DFT results

With r²SCAN+U+rVV10, we obtain for orthorhombic CuSiO3 [Amm2, #38] a maximum on-site magnetic moment of 0.74 μB, a saturation magnetic polarisation Js of 0.00 T and an E(lowest non-FM order) − E(FM) of -7 meV per magnetic atom.

With r²SCAN+rVV10, we obtain for rhombohedral Cu5BO3Se [R32, #155] (remark: the magnetic order is undecided) a maximum on-site magnetic moment of 0.35 μB, a saturation magnetic polarisation Js of 0.11 T, a magnitude of the spin polarisation P at the Fermi energy of 55 % and an E(lowest non-FM order) − E(FM) of 4 meV per magnetic atom.

With r²SCAN+rVV10, we obtain for InTaS4 [P63/mmc] (remark: the magnetic order is undecided) a maximum on-site magnetic moment of 0.38 μB, a saturation magnetic polarisation Js of 0.08 T, a magnitude of the spin polarisation P at the Fermi energy of 14 % and an E(lowest non-FM order) − E(FM) of 0.0 meV per magnetic atom.

With hybrid DFT (HSE06), we obtain for Li2MnSiO4 [Pc] a maximum on-site magnetic moment of 4.06 μB, a saturation magnetic polarisation Js of 0.00 T and an E(lowest non-FM order) − E(FM) of -5 meV per magnetic atom.